{"compound": "V2RhC", "space_group": "R3m", "system": "(11-20) surface plane, 4.3 Å thick film", "method": "r²SCAN", "N(E) within ~0.2 eV of EF [states/eV per atom]": 0.962}
{"compound": "HfCu2Si2", "space_group": "I4/mmm", "system": "(100) surface plane, 3.7 Å thick film", "method": "LDA", "N(E) within ~0.2 eV of EF [states/eV per atom]": 0.717}
{"compound": "HfNiAuAl", "space_group": "P-3m1", "system": "(10-10) surface, 11.0 Å film", "method": "WC", "N(E) within ~0.2 eV of EF [states/eV per atom]": 0.612}
{"compound": "BaPdP", "space_group": "P6_3/mmc", "system": "(11-20) surface plane, 8.3 Å thick film", "method": "r²SCAN", "N(E) within ~0.2 eV of EF [states/eV per atom]": 0.726}
{"compound": "CoAgAl2", "space_group": "P-3m1", "system": "(11-20) surface plane, 8.5 Å thick film", "method": "r²SCAN", "N(E) within ~0.2 eV of EF [states/eV per atom]": 0.446, "degree of spin polarisation around EF [%]": -15.71, "largest local spin magnetic moment μ_spin [Bohr magnetons]": 1.509}
{"compound": "Ca3Sn", "space_group": "P63/mmc", "system": "(0001) surface, 5.6 Å film", "method": "optB88-vdW", "N(E) within ~0.2 eV of EF [states/eV per atom]": 1.190}
{"compound": "TaMo2C", "space_group": "P6_3/mmc", "method": "GGA-PBEsol", "N(E) within ~0.2 eV of EF [states/eV per atom]": 0.735, "single-crystal elastic constant C11 [GPa]": 380.1, "single-crystal elastic constant C12 [GPa]": 221.4, "single-crystal elastic constant C13 [GPa]": 165.2, "single-crystal elastic constant C33 [GPa]": 437.4, "single-crystal elastic constant C44 [GPa]": -9.94}
{"compound": "Ag2ClF2", "space_group": "Fddd", "method": "MS-PBEl", "N(E) within ~0.2 eV of EF [states/eV per atom]": 0.600}
{"compound": "IrSn2", "space_group": "Fm-3m", "system": "(311) surface plane, 3.8 Å thick film", "method": "HSE", "N(E) within ~0.2 eV of EF [states/eV per atom]": 0.479}
{"compound": "Zr2ZnSi", "space_group": "Amm2", "system": "(010) surface plane, 5.7 Å thick film", "method": "GGA-PBEsol", "N(E) within ~0.2 eV of EF [states/eV per atom]": 1.086}
{"compound": "La4Zn2In", "space_group": "R-3m", "method": "BEEF-vdW", "N(E) within ~0.2 eV of EF [states/eV per atom]": 1.148}
{"compound": "scandium(I) chloride", "space_group": "R-3m", "system": "two-dimensional crystal, 1L", "method": "r2SCAN+rVV10", "N(E) within ~0.2 eV of EF [states/eV per atom]": 1.637}
{"compound": "titanium monoaluminide", "space_group": "Pmma", "system": "(010) surface plane, 9.7 Å thick film", "method": "AM05", "N(E) within ~0.2 eV of EF [states/eV per atom]": 1.195}
{"compound": "Ir2AuSi2", "space_group": "I4/mmm", "system": "(101) surface plane, 3.5 Å thick film", "method": "HISS+SOC", "remark": "doubtful", "N(E) within ~0.2 eV of EF [states/eV per atom]": 0.282}
{"compound": "Ba3Sr2In4", "space_group": "P-3m1", "system": "(10-11) surface plane, 18.4 Å thick film", "method": "r2SCAN+D3(BJ)-ATM", "N(E) within ~0.2 eV of EF [states/eV per atom]": 0.670}
{"compound": "RbK2PtO4", "space_group": "I-4m2", "system": "(100) surface, 15.8 Å film", "method": "r2SCAN+D3(BJ)-ATM", "N(E) within ~0.2 eV of EF [states/eV per atom]": 1.448}